[HSE] Hf4TaN4 (I4/m, No. 87): theoretical Eg = 0.0 eV
[WC] V5RuGe2 (P-4m2, No. 115), -0.8% uniaxial strain along [100]: density of states within about 0.2 eV of the Fermi energy = 0.557 states/eV per atom
[r²SCAN] IrNi3Ag6Al2 (P3m1): density of states within about 0.4 eV of the Fermi energy = 0.562 states/eV per atom
[HSE] Fe9Al2In (P-3m1): ΔHf = -0.1 eV per atom
[vdW-DF2] CdHg3BeTe5 (R3m): ΔHf = -0.1 eV per atom
[r²SCAN] TiMnO3-II: magnetic moment = 0.0 μ_B/atom
[r²SCAN] UIr2Si2 (I4/mmm, No. 139): density of states within about 0.4 eV of the Fermi energy = 0.429 states/eV per atom, largest atomic spin magnetic moment = 2.372 Bohr magnetons [experiment: UIr2Si2 (CaBe2Ge2 type, P4/nmm): ordered moment 0.1 μB (for U, neutron diffraction)]
[PBEsol+SOC] C14H24CoN2O15As4 (C2/c, No. 15), on the lattice of C14H24CoN2O15P4 (remark: doubtful: the run may have ended in a false, metastable or unconverged electronic or spin state): largest atomic spin magnetic moment = 0.976 Bohr magnetons, largest absolute orbital contribution to an atom's magnetic moment = 0.036 Bohr magnetons
[HSE] CaMg2MnSe4 (Fmmm, No. 69): theoretical Eg = 2.2 eV
[PET-OMat-S (machine-learned potential)] baddeleyite-type TiO2 (P21/c), +3% uniaxial strain along [010], other dimensions held: E(ε) − E(0) = 7.688 meV per atom, uniaxial tensile stress (negative in compression) = 7.481 GPa
[BEEF-vdW] BaNi2Sb2 (I4/mmm, No. 139): ΔHf = -0.5 eV per atom
[r²SCAN] TaCo2Ni (I-4m2), +3% shear strain between [100] and [001]: magnetic moment = 0.5 μ_B/atom
[GGA-PBEsol] GaAlP2 (P3m1, No. 156): CBM effective mass = 0.27 m_e
[HSE] Ti2FePdSb2 (I-42d, No. 122): theoretical minimum direct band gap = 1.337 eV
[GGA-PBEsol] MoFe2Pt3 (P4/mmm), -2.4% biaxial strain in the (001) plane: perpendicular strain ε⊥ along the (001) normal = 2.263 %
[GGA-PBEsol] Gd2Ag2In (P4/mbm, No. 127) (remark: without LO-TO splitting): maximum zone-center phonon frequency (no LO-TO splitting) = 166 cm-1
[SevenNet-0 (machine-learned potential)] FeIr4Ni2Pd (Pm, No. 6): GH = 75.42 GPa, Young's modulus E in the Hill approximation = 206.7 GPa, Poisson's ratio from the Hill-averaged bulk and shear moduli = 0.371, longitudinal wave velocity of the polycrystalline aggregate = 4.755 km s⁻¹, aggregate shear-wave velocity VS = 2.156 km s⁻¹, ΘD (elastic) = 304.6 K
[PET-OMat-S (machine-learned potential)] Na2ZnGeTe4 (I-4, No. 82): C44 = 11.32 GPa, Poisson's ratio from the Hill-averaged bulk and shear moduli = 0.344, longitudinal wave velocity of the polycrystalline aggregate = 2.673 km s⁻¹, aggregate shear-wave velocity VS = 1.303 km s⁻¹, ΘD (elastic) = 133.2 K
[MACE-MPA-0 (machine-learned potential)] Rb2KCu3Bi2 (R-3m, No. 166): lowest zone-center optical phonon frequency (negative if imaginary) = -68.88 cm-1
[GGA-PBEsol] RbY2TlSe4 (P-6m2, No. 187): harmonic average of the effective mass of holes over crystal directions = 0.598 m_e, GH = 23.89 GPa, Young's modulus E in the Hill approximation = 60.16 GPa, C11 = 71.98 GPa, C12 = 25.79 GPa
[GGA-PBEsol] barium diphosphate (Ba2P2O7) (C2/m, No. 12): harmonic average of the effective mass of holes over crystal directions = 2.761 m_e, 50th-percentile optical transition energy = 11.38 eV
[HSE] VO2 (I41/a), on the lattice of NbO2: theoretical Eg = 2.4 eV [experiment: unstrained VO2 (phase not stated): band gap 0.6 eV (insulating phase)]
[GGA-PBEsol] ZrPtSi3 (P2/m): bulk modulus B0 = 156 GPa
[LDA] BaYSe2Cl (P4/mmm): average volume per atom = 30 A^3/atom
[MACE-MPA-0 (machine-learned potential)] HfAuGa (P-62m, No. 189), on the lattice of HfRhGa: C44 = 104.0 GPa, Poisson's ratio from the Hill-averaged bulk and shear moduli = 0.366, longitudinal wave velocity of the polycrystalline aggregate = 4.639 km s⁻¹, aggregate shear-wave velocity VS = 2.130 km s⁻¹, ΘD (elastic) = 279.3 K
[r²SCAN] Cs2CdTe2 (Ibam, No. 72): ΔHf = -1.1 eV per atom
[HSE12] MnRhCoSi (F-43m), -2% biaxial strain in the (001) plane: density of states within about 0.2 eV of the Fermi energy = 0.209 states/eV per atom, spin polarisation of the electronic states near the Fermi level = 56.57 %, largest atomic spin magnetic moment = 3.845 Bohr magnetons
[HSE] Sr2CaZr3O9 (Pm): theoretical Eg = 5.4 eV
[r2SCAN+rVV10] Pt3Pd4 (R3): average volume per atom = 15 A^3/atom
[r²SCAN] InGaSSe (Pmn2_1, No. 31), +2% biaxial strain in the (001) plane: E(ε) − E(0) = 2.823 meV per atom, average in-plane stress (tensile positive) = 0.998 GPa
[r²SCAN] Cs2Rb2TeSe (Aem2, No. 39): theoretical Eg = 2.2 eV
[SOGGA] Na2FeGeS4 (C2, No. 5), spins up-up-down: largest atomic spin magnetic moment = 3.131 Bohr magnetons, energy relative to the FM-initialized state = 2.459 meV per Fe atom